Computed values

compound  symmetry  case  functional  remark  result  observed
Si16C15N  I-43m  -  r2SCAN, for the best-conducting or the mean polarisation  -  ħω_p of the lowest plasmon (most conductive polarisation or polarisation average) 1.24 eV  -
VReS4  Pbcm, no. 57  -  r2SCAN+rVV10  -  shear modulus G 39 GPa; Young modulus 96 GPa  -
RuIr2ZnGa2Ge2  Pnn2, no. 34  -  DFT-r2SCAN  -  crystallographic density Dx 11.61 g cm⁻³; atomisation energy per atom 4.80 eV per atom  -
GaAl2As3  Cmc21, no. 36  -  DFT-HSE06  -  magnetic moment per atom 0.00 μB/atom  -
KBa3Ta4O12  Im-3m, no. 229  -  DFT-r2SCAN  -  magnetic moment per atom 0.00 μB/atom  -
V2Mo2O11  P1, no. 1  -  r2SCAN+U  -  calculated E_gap 0.96 eV  -
K10Sn(PO4)4  P1, no. 1  -  DFT-HSE06  -  calculated E_gap 5.29 eV  -
Hf2ReB2  P4/mbm, no. 127  (201) slab  DFT-r2SCAN  -  specific surface energy 3.11 J/m²  -
Nb9Bi  P4/nmm, no. 129  (001) slab  DFT-r2SCAN  -  electron work function 4.13 eV  -
2H-gallium(III) phosphide  -  temperature: 300  DFT-HSE06  -  κph at 300 K along the most thermally conductive direction, from the BTE at the HSE06 level 116.55 W/(m·K); orientation-averaged phonon thermal conductivity at 300 K excluding phonon-isotope scattering (BTE with the HSE06 hybrid functional) 126.12 W/(m·K); Γ_4ph/Γ_total of heat-carrying modes (300 K, BTE, HSE06) 20.0 %; Λ at κ_cum/κL = 0.5 (HSE06 phonon BTE, 300 K) 1199.0 nm; HSE06 lattice thermal conductivity in the a direction at 300 K from the phonon BTE 116.55 W/(m·K); lattice thermal conductivity κb at 300 K from HSE06 BTE calculations 116.55 W/(m·K)  GaP (F-43m): thermal conductivity = 75.2 W/(m K) (300 K)
BaPr3Cu4  P-6m2  -  r2SCAN+rVV10  -  bulk modulus B 34 GPa  -
Be2N  R-3m  -  r2SCAN+D3  -  magnetic moment per atom 0.00 μB/atom  -
Ag2BaSnTe4  Ama2, no. 40  temperature: 300  Boltzmann equation in PET-MAD, on a structure that the potential relaxed and DFT didn't  -  coherence (tunnelling) conductivity normalised to total κL at 300 K (BTE, MLIP force constants) 21.76 %; four-phonon scattering fraction for heat-carrying phonons at 300 K (BTE, MLIP) 11.6 %; Λ50 at 300 K (phonon BTE, MLIP) 34.8 nm; a-axis lattice thermal conductivity at 300 K (BTE, machine-learned potential) 0.62 W/(m·K); κL along b at 300 K (BTE, MLIP) 0.43 W/(m·K); lattice thermal conductivity κL in the c direction at 300 K from the phonon BTE with a machine learning interatomic potential 0.60 W/(m·K)  -
Na2NiBeGa4As3  R3m, no. 160  -  DFT-PBEsol  -  crystallographic density Dx 4.94 g cm⁻³; ΔE vs. competing phases 17 meV per atom; total density of states (TDOS) at EF 0.08 per eV per atom  -
Nd3Th4N7  R3, no. 146  (10-11) slab  DFT-PBEsol  -  specific surface energy 1.58 J/m²  -
spinel LiV2O4  -  -  DFT-r2SCAN  -  width of the energy window where the principal components of Re ε differ in sign 0.00 eV; chroma √(a*² + b*²) 16; L* value 35; colour coordinate a* -5; b* component in CIE L*a*b* color space -15; flat-surface absorptance averaged over the solar spectrum 75 %  -
CaBiTe4  P-3m1, no. 164  temperature: 600, bands: hse06, carriers: holes, doping: 19  r2SCAN's bands fitted to HSE06's (with spin-orbit coupling)  -  bandgap of the input band structure (HSE06 with SOC) 0.38 eV  -
MgAl2Ge2  P-3m1, no. 164  -  r2SCAN+rVV10  -  bulk modulus B 69 GPa  -
Mg12HfV4O18  P2/m, no. 10  -  r2SCAN+U  -  shear modulus G 119 GPa; Young modulus 286 GPa  -
GeSiC2  P-4m2, no. 115  -  DFT-r2SCAN  -  average volume per atom 11.1 Å³ per atom  -
Cu2VTe2  P-3m1, no. 164  -  HSE06+D3  -  calculated E_gap 1.55 eV  -
Ag3Au3Ge10P12  R3m, no. 160  (11-20) slab  r2SCAN+rVV10  -  specific surface energy 1.09 J/m²  -
AgCuHgSnTe4  I-4, no. 82  temperature: 300, doping: 20  scattering in proportion to the density of states in r2SCAN with spin-orbit coupling  -  Seebeck coefficient at 300 K and an electron concentration of 10²⁰ cm⁻³ with a scattering rate proportional to the density of states -22 uV/K; Seebeck coefficient α at 300 K for 10²⁰ cm⁻³ hole doping with relaxation time τ ∝ 1/DOS -8 uV/K  -
WOsGe  F-43m, no. 216  -  DFT-HSE06  -  calculated E_gap 0.17 eV  -
LaAuO3  Pbcm, no. 57  -  DFT-r2SCAN  -  crystallographic density Dx 8.43 g cm⁻³; atomisation energy per atom 5.27 eV per atom  -
CuAu-ordered GaAlN2  P-4m2  -  an optimally tuned hybrid with spin-orbit coupling  -  calculated E_gap 4.72 eV  -
Li2NiSnO4  P2/m  temperature: 300, grain: 20, mass of: Li, mass: 1.0  Boltzmann equation in r2SCAN, with Li's mass set to 1  without scattering by spins  Tr(κph)/3 at T = 300 K from the phonon Boltzmann equation at the r2SCAN level, with one atomic species assigned a different mass 6.27 W/(m·K); maximum directional κL at 300 K from the r2SCAN phonon Boltzmann transport equation with one element's mass modified 9.27 W/(m·K); minimum over directions of the lattice thermal conductivity κl at 300 K from r2SCAN Boltzmann transport with mass substitution on one element 3.31 W/(m·K); lattice thermal conductivity anisotropy κ_max/κ_min at 300 K with one element's mass changed (BTE, r2SCAN) 2.80; direction-averaged κL at 300 K without isotope scattering (r2SCAN phonon BTE, modified atomic mass for one element) 6.36 W/(m·K); lattice thermal conductivity along the a axis at 300 K from the Boltzmann transport equation in r2SCAN with the atomic mass of one element changed 6.21 W/(m·K)  -
Hg8ZrTi7O24  R3  -  r2SCANh  -  average volume per atom 11.7 Å³ per atom  -
LiMgPdSn-type TiFeCoAl  -  temperature: 300, bands: hse06, carriers: holes, doping: 19  perturbation theory (r2SCAN)  -  high-frequency dielectric constant used as input to AMSET 35.6  -
CoAlB4  Cmmm, no. 65  -  DFT-r2SCAN  -  average volume per atom 8.1 Å³ per atom  -
SrW2O6  Pbcn  -  r2SCAN+U  the magnetic order is undecided  magnetic moment per atom 0.22 μB/atom  -
SnMoO2F6  Amm2, no. 38  temperature: 300  r2SCAN+U+rVV10  -  maximum directional κL at 300 K from the r2SCAN+U phonon Boltzmann transport equation 5.99 W/(m·K); orientation-averaged κph at 300 K with all elements monoisotopic (Boltzmann transport, r2SCAN with a Hubbard U correction) 4.49 W/(m·K); four-phonon contribution to the total scattering rate of heat-carrying phonons at 300 K (BTE, r2SCAN+U) 17.7 %; thermal-conductivity-weighted median phonon mean free path Λ50 at 300 K (Boltzmann transport, r2SCAN with Hubbard U) 10.8 nm; r2SCAN+U phonon thermal conductivity in the a direction at 300 K from Boltzmann transport theory 5.82 W/(m·K); b-axis lattice thermal conductivity κl at T = 300 K from Boltzmann transport theory at the r²SCAN+U level 1.55 W/(m·K)  -